| crystal | method | remark | result |
|---|---|---|---|
| amorphous In-Hf-Sn-O (cation ratio In:Hf:Sn = 74:21:5) | r²SCAN+rVV10 | a learned potential made the glass | dens. 7.385 g cm⁻³; Young's modulus E 112 GPa; average cation coordination number 5.76; average bond length d_avg 2.141 angstrom; formation energy -2.22 eV/atom |
| amorphous La24.4Y10.9Al10O28.5N26.3 | r²SCAN+rVV10 | a learned potential made the glass | dens. 5.487 g cm⁻³; Young's modulus E 81.6 GPa; average cation coordination number 5.31; average bond length d_avg 2.347 angstrom; formation energy -2.51 eV/atom |
| amorphous Sb24S58Te18 | r²SCAN+rVV10 | a learned potential made the glass | dens. 4.104 g cm⁻³; Young's modulus E 19.0 GPa; average bond length d_avg 2.482 angstrom; formation energy -0.0661 eV/atom |
| amorphous zirconium-nickel (76 at.% Zr and 24 at.% Ni) | DFT-r2SCAN | a learned potential made the glass | dens. 6.922 g cm⁻³; average number of nearest neighbors per atom 12.4; average bond length d_avg 3.061 angstrom; formation energy -0.105 eV/atom |
| amorphous cobalt-tungsten-boron-carbon (60 at.% Co, 6 at.% W, 28 at.% B and 6 at.% C) | DFT-r2SCAN | a learned potential made the glass | dens. 9.026 g cm⁻³; average bond length d_avg 2.347 angstrom; formation energy 0.0515 eV/atom |
| amorphous Ti-Al-Hf-O (cation ratio Ti:Al:Hf = 37:36:27) | r²SCAN+rVV10 | a learned potential made the glass | dens. 5.440 g cm⁻³; Young's modulus E 145 GPa; average cation coordination number 5.52; average bond length d_avg 1.959 angstrom; formation energy -3.39 eV/atom |
| amorphous Si31.3Al7.8O34.1N26.8 | r²SCAN+rVV10 | a learned potential made the glass | dens. 2.831 g cm⁻³; Young's modulus E 160 GPa; average cation coordination number 4.04; average bond length d_avg 1.716 angstrom; formation energy -2.08 eV/atom |
| amorphous W75Cu15Hf10 | DFT-r2SCAN | a learned potential made the glass | dens. 16.88 g cm⁻³; average number of nearest neighbors per atom 12.6; average bond length d_avg 2.863 angstrom; formation energy 0.367 eV/atom |
| amorphous Sn-In-Ga-Zn-O (cation ratio Sn:In:Ga:Zn = 37:30:20:13) | r²SCAN+rVV10 | a learned potential made the glass | dens. 6.265 g cm⁻³; Young's modulus E 109 GPa; average cation coordination number 5.32; average bond length d_avg 2.056 angstrom; formation energy -1.78 eV/atom |
| amorphous cobalt-zirconium-tantalum-molybdenum (57 at.% Co, 17 at.% Zr, 14 at.% Ta and 12 at.% Mo) | DFT-r2SCAN | a learned potential made the glass | dens. 10.02 g cm⁻³; average number of nearest neighbors per atom 12.4; average bond length d_avg 2.731 angstrom; formation energy 0.0341 eV/atom |
| amorphous (Si0.48Te0.52)O2 | r²SCAN+rVV10 | a learned potential made the glass | dens. 4.183 g cm⁻³; Young's modulus E 54.8 GPa; average cation coordination number 4.07; average bond length d_avg 1.800 angstrom; formation energy -1.97 eV/atom |
| amorphous Hf30.4Mg7.8Al2.9O30.6N28.3 | r²SCAN+rVV10 | a learned potential made the glass | dens. 8.623 g cm⁻³; Young's modulus E 163 GPa; average cation coordination number 5.49; average bond length d_avg 2.111 angstrom; formation energy -2.57 eV/atom |
| amorphous antimony-tellurium-selenium (25 at.% Sb, 37 at.% Te and 38 at.% Se) | r²SCAN+rVV10 | a learned potential made the glass | dens. 5.433 g cm⁻³; Young's modulus E 18.0 GPa; average bond length d_avg 2.711 angstrom; formation energy -0.0512 eV/atom |
| amorphous Al26B16.6O44.2N13.2 | r²SCAN+rVV10 | a learned potential made the glass | dens. 2.734 g cm⁻³; Young's modulus E 132 GPa; average cation coordination number 3.88; average bond length d_avg 1.699 angstrom; formation energy -2.50 eV/atom |
| amorphous Sb24Ge19Si14S43 | a learned potential | - | dens. 3.485 g cm⁻³; atom density 34.55 atoms/nm³; average number of nearest neighbors per atom 2.967 |
| amorphous Al-Mg-K-O (cation ratio Al:Mg:K = 71:18:11) | r²SCAN+rVV10 | a learned potential made the glass | dens. 2.890 g cm⁻³; Young's modulus E 113 GPa; average cation coordination number 4.85; average bond length d_avg 2.044 angstrom; formation energy -3.09 eV/atom |
| amorphous germanium-arsenic-selenium (6 at.% Ge, 40 at.% As and 54 at.% Se) | a learned potential | - | dens. 4.223 g cm⁻³; atom density 33.04 atoms/nm³; average number of nearest neighbors per atom 2.53 |
| amorphous Hf83Si17 oxide | r²SCAN+rVV10 | a learned potential made the glass | dens. 8.315 g cm⁻³; Young's modulus E 133 GPa; average cation coordination number 5.93; average bond length d_avg 2.051 angstrom; formation energy -3.59 eV/atom |
| amorphous silicon-arsenic-antimony-tellurium (9 at.% Si, 31 at.% As, 17 at.% Sb and 43 at.% Te) | a learned potential | - | dens. 5.267 g cm⁻³; atom density 31.31 atoms/nm³; average number of nearest neighbors per atom 2.863 |
| amorphous IZO (In:Zn = 67:33) | r²SCAN+rVV10 | a learned potential made the glass | dens. 6.498 g cm⁻³; Young's modulus E 99.8 GPa; average cation coordination number 5.07; average bond length d_avg 2.112 angstrom; formation energy -1.70 eV/atom |
| amorphous La47Sc30Al23 oxide | r²SCAN+rVV10 | a learned potential made the glass | dens. 5.088 g cm⁻³; Young's modulus E 100 GPa; average cation coordination number 5.90; average bond length d_avg 2.255 angstrom; formation energy -3.63 eV/atom |
| amorphous Sn58Mg20In16W6 oxide | r²SCAN+rVV10 | a learned potential made the glass | dens. 6.179 g cm⁻³; Young's modulus E 118 GPa; average cation coordination number 5.63; average bond length d_avg 2.066 angstrom; formation energy -1.97 eV/atom |
| amorphous Al68Ge19Si13 oxide | r²SCAN+rVV10 | a learned potential made the glass | dens. 3.354 g cm⁻³; Young's modulus E 121 GPa; average cation coordination number 4.55; average bond length d_avg 1.790 angstrom; formation energy -2.86 eV/atom |
| amorphous Ta-Al-Hf-O (cation ratio Ta:Al:Hf = 34:33:33) | r²SCAN+rVV10 | a learned potential made the glass | dens. 7.081 g cm⁻³; Young's modulus E 124 GPa; average cation coordination number 5.50; average bond length d_avg 1.980 angstrom; formation energy -3.30 eV/atom |